crystal & case & functional & remark & lower bound on the uptake rate on Mo(110) relative to that on Si$_3$N$_4$ at 550 °C, as log10 & upper limit of the common logarithm of the uptake rate on Mo(110) divided by that on Si$_3$N$_4$, 550 °C \\
\hline
bare Mo(110) vs. amorphous Si$_3$N$_4$ (4.3 nm⁻² NH$_2$, 4.3 nm⁻² NH) & initial uptake of MoCl5 after the inhibitor 3-hexyne (100 Pa; a layer with a one-molecule gap in each cell wherever it stays), at 10 Pa precursor & transition-state theory on rev-vdW-DF2//r²SCAN+rVV10 (no better than guessing on published processes) & this method missed its lab check on sticking probabilities; first steps on ideal surfaces, not a film's selectivity; one patch of a glass that a learned potential made; the limits are for a further step that takes 1 s or no time; the slab has a lower form; this approach missed its lab check on selectivity; uptake on Mo(110) may be too high; uptake on Si3N4 may be too high & 0.4 & 1.4 \\